Computed values

Crystal; Symmetry; Method; Minimum plasma energy over polarizations [eV]; E_p,mid/E_p,max of the three principal plasma energies; Solar-weighted absorptance of a planar surface [%]; Visible light transmittance of a film 10 nm thick [%]; −ε′/ε″ (633 nm); Reflectance (633 nm) [%]
cubic Sc₆LuSe₈; Fm3̄m; DFT-r2SCAN; 4.23; 1; 51; 91; 0.00; 14